Computed values

Task: estimate the harmonic transition-state theory on r2SCAN+rVV10//rev-vdW-DF2 result for the reaction Rh(acac)(CO)2* + O* → Rh(CO)2* + CH3C(O)2CHC(CH3)O* on Rh(111) (acac: acetylacetonate) (remark: the same calculation in rev-vdW-DF2 missed its lab check on barriers; a ligand is bound by another atom than usual; the saddle is only one stage's, and another may be higher; DFT didn't follow the whole path; the slab's lower magnetic state isn't used).
Answer: base-10 logarithm of the per-site reverse rate constant in s⁻¹ at 300 °C and unit coverages 7.9

Task: estimate the binary-encounter-Bethe (BEB) theory on Hartree-Fock orbitals with an ωB97M-V threshold result for gaseous SnF4(NMe3) (name: tetrafluoro(trimethylamine)tin) (remark: this method missed its lab check).
Answer: peak electron-impact TICS 15.4 Å²

Task: estimate the RPBE-D3//r2SCAN+rVV10 result for SiMe3Cl adsorbed on GaN(10-10), with one F on each top Ga and one H on each top N (coverage 1.01 per nm², reacted: split into SiC3H9F (with F from the surface, unbound) and Cl (on Ga), 1 Si-Cl bond opened) (remark: not checked against measurements; other products may be lower).
Answer: reactive adsorption energy from the gas (negative if exothermic) -1.34 eV

Q: What does DFT-r2SCAN give for an O atom (neighbours Ga at 1.90 Å (which has 4 O), Ga at 1.91 Å (5 O), In at 2.18 Å (5 O)) in amorphous In-Ga-Zn oxide (In:Ga:Zn = 1:4:1) (defect-free, quenched sample 5) (remark: not checked against measurements; a learned potential made the glass)?
A: The initial-state O 1s core-level shift (CLS) from the mean O binding energy in the defect-free film is 0.38 eV.